formula & symmetry & system & theory & remark & result \\
\hline
UPt4B & P6/mmm & - & HSE06 & doubtful: the cells may be in different spin or electronic states, so their differences needn't come from the stated change & net moment 0.3 μB/atom \\
tetragonal Rh$_6$ScHf$_3$Y$_2$ & I4mm & - & PET-OMat-S (machine-learned potential) & - & elastic constant C44 42.48 GPa; Poisson's ratio (Hill average) 0.349; longitudinal speed of sound in a polycrystal 4.368 km/s; transverse speed of sound in a polycrystal 2.101 km/s; elastic Debye temperature 266.6 K \\
orthorhombic ordered SnHg$_3$Se$_3$Te$_{0.5}$S$_{0.5}$ & Imm2 & - & HSE06 & - & calculated band gap 0.0 eV \\
Cd2B2SiO7 & P-421m & - & DD-r2SCANH & - & calculated band gap 6.2 eV \\
trigonal NiCo$_2$NbSi$_5$ & P3m1 & same cell size and shape as HfCo$_2$NiSi$_5$ & LDA & - & density of states within about 0.2 eV of the Fermi level 0.258 states/eV per atom \\
orthorhombic ordered PbZr$_{0.5}$Ti$_{0.5}$O$_3$ & Pmm2 & -1.5% (001) biaxial strain & PBEsol & - & lattice constant a 3.952 Å; lattice constant b 7.822 Å; lattice constant c 4.386 Å; density 7.956 g/cm³; mean distance to the nearest neighbour 2.027 Å; shortest distance from Zr to its first shell of neighbours 1.959 Å \\
CrB-type NbB & - & - & LDA & - & density of states within about 0.2 eV of the Fermi level 0.245 states/eV per atom; mean Fermi velocity 5.858 10⁵ m/s \\
WNi2 & Cmcm & -2% biaxial strain in the (001) plane & MS-PBEl & - & density of states within about 0.2 eV of the Fermi level 0.739 states/eV per atom \\